formula & space group & case & method & remark & result \\
\hline
In2AlGaSe4 & Pm & - & r²SCAN & doubtful: it includes the strain energy of another functional's geometry & ΔH$_f$ -0.63 eV/atom \\
Zr$_2$AgAl & I4/mmm & - & mBEEF & - & D(E) averaged from about 0.2 eV below to about 0.2 eV above E$_F$ 0.841 states/eV per atom; mean Fermi speed 3.982 10⁵ m/s \\
Cr$_5$Te$_6$Se$_2$ & C2/m & manganese replacing chromium (next to 1 Cr, 1 Se and 5 Te), 1 in every 10 substituted & PBEsol & - & D(E) averaged from about 0.4 eV below to about 0.4 eV above E$_F$ 0.445 states/eV per atom; spin polarization ratio near the Fermi energy 48.03 %; total spin magnetic moment of the cell 29.05 μB; largest on-site spin moment 3.260 μB \\
Cd$_6$S$_5$Se & R3 & gallium replacing cadmium (site 1 of 4), 1 in every 12 substituted & HSE06 & doubtful: it includes the strain energy of another functional's geometry & ΔE$_{sub}$ 1.17 eV \\
CsLiFeS$_2$ & Cmme & bromine replacing sulfur, 1 in every 12 substituted & HSE06 & - & total spin magnetic moment of the cell 23 μB; largest on-site spin moment 3.517 μB \\
Mg$_3$Y$_3$AgCuZn & P-6 & neutral yttrium vacancy defect, relative to the pure elements, supercell of 27 atoms & HSE06 & doubtful: it includes the strain energy of another functional's geometry & ΔE$_f$ 2.55 eV \\
Pt$_3$CuAl$_6$ & P3m1 & (11-20) surface, 8.4 Å thick layer & HSE06 & - & calculated energy gap 0.00 eV \\
Ir3Ni & P4/mmm & neutral Ir vacancy (next to 12 Ir), 32-atom cell, Ir-rich & HSE06 & doubtful: it includes the strain energy of another functional's geometry & ΔE$_f$ 2.59 eV \\